Calculated properties

compound & space group & system & theory & remark & defect formation energy [eV] \\
\hline
Sr2Au3Ga & Pmm2 & neutral Au-on-Ga antisite, 24-atom cell, from the pure elements & HSE06 & doubtful: it includes the strain energy of another functional's geometry & -0.11 \\
Fe$_{5}$Ge & P-3m1 & neutral germanium vacancy (VGe), 36-site supercell, μ_Fe at the Fe-rich limit & SOGGA & doubtful: it includes the strain energy of another functional's geometry & 3.04 \\
Y$_{4}$SiSe$_{3}$ & I4/mmm & neutral selenium vacancy (VSe) (site 2 of 2), vs. pure elements, 32 atoms/cell & LDA & doubtful: it includes the strain energy of another functional's geometry & 4.69 \\
Ti$_{2}$Al$_{2}$BaO$_{8}$ & P-3 & neutral antisite titanium on the aluminum sublattice (TiAl), vs. pure elements, 26 atoms/cell & r²SCAN & - & 1.25 \\
Ge3Sb2Se3Te3 & P1 & neutral Te vacancy (next to 6 Sb), 33-atom cell, from the pure elements & MACE-MPA-0 (machine-learned potential) & doubtful: it includes the strain energy of another functional's geometry & 1.38 \\
NbNi5 & F-43m & neutral Ni vacancy (6-fold site), 24-atom cell, Nb-rich & PBEsol & - & 1.33 \\
W3ReS2Se6 & Pm & neutral Se vacancy (site 1 of 6), 24-atom cell, from the pure elements & optB88-vdW & doubtful: it includes the strain energy of another functional's geometry & 2.67 \\
KAs & P2$_{1}$2$_{1}$2$_{1}$ & neutral potassium vacancy (VK) (9-fold site), 32-site supercell, μ_K at the K-rich limit & TM & doubtful: it includes the strain energy of another functional's geometry & 1.77 \\
Al$_{3}$CuPt$_{2}$ & P-4m2 & neutral aluminum vacancy (VAl) (next to 4 Pt), vs. pure elements, 24 atoms/cell & r2SCAN+SOC & doubtful: it includes the strain energy of another functional's geometry & 2.57 \\
RuK$_{2}$F$_{2}$Cl$_{4}$ & C2/m & neutral ruthenium self-interstitial (Ru$_\text{i}$), vs. pure elements, 36 atoms/cell & MACE-MPA-0+D3(BJ) (machine-learned potential) & - & 2.44 \\
Ga$_{3}$Se$_{4}$ & P-43m & neutral selenium vacancy (VSe), 28-site supercell, μ_Se at the Se-rich limit & PET-OMat-S (machine-learned potential) & - & -0.26 \\
Mo2SSeTe2 & Pm & neutral Te vacancy (site 1 of 2), 36-atom cell, from the pure elements & rVV10 & - & 2.22 \\
Bi$_{2}$LaO$_{4}$I & P4/mmm & neutral interstitial xenon (Xe$_\text{i}$), vs. pure elements, 32 atoms/cell & r²SCAN & - & 6.46 \\
Ag$_{2}$Mg$_{6}$Ba & P4/mmm & neutral silver vacancy (VAg), vs. pure elements, 36 atoms/cell & HSE06 & doubtful: it includes the strain energy of another functional's geometry & 0.86 \\
Ni$_{2}$Cr & I4/mmm & neutral nickel vacancy (VNi), 27-site supercell, μ_Ni at the Ni-rich limit & PBEsol & - & 2.16 \\
Sc4PdAu2Ga & R-3m & neutral Sc-on-Pd antisite, 32-atom cell, from the pure elements & MS0 & doubtful: it includes the strain energy of another functional's geometry & 2.78 \\
ZrSnS2Se2 & Cm & neutral S-on-Sn antisite, 24-atom cell, from the pure elements & PBEsol & - & 2.13 \\
Cu$_{4}$PdCa$_{2}$Ge$_{3}$ & P-4m2 & neutral calcium vacancy (VCa), vs. pure elements, 30 atoms/cell & vdW-DF2 & doubtful: it includes the strain energy of another functional's geometry & 2.87 \\
SnYMg$_{14}$ & P-6m2 & neutral antisite yttrium on the magnesium sublattice (YMg) (next to 10 Mg and 2 Y), vs. pure elements, 32 atoms/cell & HSE06 & doubtful: it includes the strain energy of another functional's geometry & 0.23 \\
Al$_{3}$CuNi$_{4}$ & P4/mmm & neutral copper vacancy (VCu), vs. pure elements, 32 atoms/cell & r²SCAN & - & 1.29 \\
TiHf$_{2}$Ge$_{2}$ & P4/mbm & neutral interstitial carbon (C$_\text{i}$), vs. pure elements, 30 atoms/cell & vdW-DF3-opt1 & doubtful: it includes the strain energy of another functional's geometry & -1.64 \\
GaZr$_{2}$ & P6$_{3}$/mmc & neutral gallium vacancy (VGa), 36-site supercell, μ_Ga at the Ga-rich limit & PET-OMat-S (machine-learned potential) & - & 3.06 \\
CrRbCl$_{3}$ & P-1 & neutral chlorine self-interstitial (Cl$_\text{i}$), vs. pure elements, 30 atoms/cell & PBEsol & not the ground state & -1.26 \\
Bi$_{2}$Sb$_{4}$Se$_{3}$Te$_{6}$ & P3m1 & neutral bismuth vacancy (VBi) (next to 3 Se and 3 Te), vs. pure elements, 45 atoms/cell & r2SCAN+rVV10 & - & 2.24 \\